{"compound": "V₂W₄Mo", "space_group": "No. 1", "method": "r²SCAN", "bulk resistivity times mean free path along the axis where the product is largest [×10⁻¹⁶ Ω m²]": 10.7}
{"compound": "Fe₄RhAl₅", "space_group": "No. 47", "method": "r²SCAN", "C44 [GPa]": 117, "C55 [GPa]": 102, "C66 [GPa]": 148}
{"compound": "Mn₂SnCl₆", "space_group": "No. 162", "method": "r²SCAN+U+rVV10", "K/G": 2.95, "compressional wave velocity [km s⁻¹]": 4.30, "transverse sound velocity [km s⁻¹]": 2.08, "vm [km s⁻¹]": 2.34, "T_Debye [K]": 238, "minimum lattice contribution to the thermal conductivity [W/mK]": 0.55}
{"compound": "RbCdP", "space_group": "No. 194", "method": "r²SCAN+rVV10", "electron effective mass mn* (density of states) [mₑ]": 0.11, "conduction band effective density of states Nc at 300 K [per cm³]": 8.9e+17, "spacing of the two lowest CBs [eV]": 0.59, "effective hole mass [mₑ]": 0.41, "density-of-states mass md* for holes [mₑ]": 1.1, "effective density of states at the valence band edge at 300 K [per cm³]": 2.9e+19}